SnPSe₃ in P2₁/c, substitutional S impurity at the Se site (site 2 of 3), 1-in-24 replacement
functional: r2SCAN meta-GGA
lattice constant a: 7.188 Å
lattice constant b: 7.732 Å
lattice constant c: 12.12 Å
mean distance from the doped site to its nearest neighbour: 2.014 Å
change in volume per atom: -0.288 %

GaPt₆La₂ in C2/m
functional: r2SCAN meta-GGA
lattice constant a: 9.838 Å
lattice constant b: 5.694 Å
lattice constant c: 6.343 Å
density: 14.62 g/cm³
mean distance to the nearest neighbour: 2.648 Å
β of the conventional cell: 103.9 °

Sr2Au4ZnAl3 in P-4m2
functional: r2SCAN meta-GGA
lattice constant a: 4.554 Å
lattice constant c: 10.27 Å

GaIr₃Y₂Si₄ in C222, substitutional Pb impurity at the Si site (site 3 of 3), 1-in-12 replacement
functional: r2SCAN meta-GGA
lattice constant a: 5.876 Å
lattice constant b: 5.902 Å
lattice constant c: 10.05 Å
mean distance from the doped site to its 5 nearest neighbours: 2.764 Å
change in volume per atom: 3.529 %

SnCdCu₂Te₄ in I-42m
functional: r2SCAN meta-GGA
remark: doubtful: the k-mesh, or the interpolation on it, may be too coarse
lattice constant a: 6.284 Å
lattice constant c: 12.28 Å
expt.: a = 6.198, c = 12.256 Å (stannite, 300 K)

ZnNi₂Co in I4/mmm
functional: r2SCAN meta-GGA
lattice constant a: 3.605 Å
lattice constant c: 6.901 Å

Pb₂MgS₃ in P-3m1
functional: r2SCAN meta-GGA
lattice constant a: 4.022 Å
lattice constant c: 10.10 Å

RhNbCa in P4/nmm, substitutional Zr impurity at the Ca site, 1-in-8 replacement
functional: r2SCAN meta-GGA
lattice constant a: 3.211 Å
lattice constant c: 12.25 Å
mean distance from the doped site to its 9 nearest neighbours: 3.050 Å
change in volume per atom: -2.031 %